Simulation summary

bixbyite indium oxide (Ia-3), La substituting for In (La<sub>In</sub>), C2-symmetric In site, charge +2
functional: DFT (PBEsol)
lanthanum–oxygen distance for the 2 closest oxygen neighbors: 2.31 Å
interatomic distance r(La–O) to the 3rd through 4th closest O atoms: 2.32 Å
distance from La to each of its 5th through 6th closest O neighbors: 2.34 Å